Task: estimate the PBEsol on HSE06 geometries result for a pair made of P incorporated on the Si sublattice and the C self-interstitial (P(Si)–C(i)) in 4H-SiC (P6_3mc) (4H polytype, charge +1, spin 1, on the hexagonal site of Si, about Cs symmetry, nucleus: C with 4 Si at 1.85 to 1.89 Å, 2.73 Å from the atom with the most spin, mean of 2 alike).
Answer: ¹³C isotropic hyperfine parameter a_iso 15.1 MHz, ¹³C anisotropic hyperfine parameter b (A∥ = a + 2b) 2.09 MHz and spin-up minus spin-down electron count in the atom's Voronoi cell 0.042 electrons